CCSD(T)//ωB97X-D3(BJ) run on gaseous Cu(CNMe), name: (methyl isocyanide)copper (remark: not checked against measurements) finished: vertical ionization energy = 5.41 eV, adiabatic ionization energy = 5.40 eV, adiabatic electron affinity (the anion is in loosely held pieces) = 0.91 eV, anion vertical detachment energy (the anion is in loosely held pieces) = 1.70 eV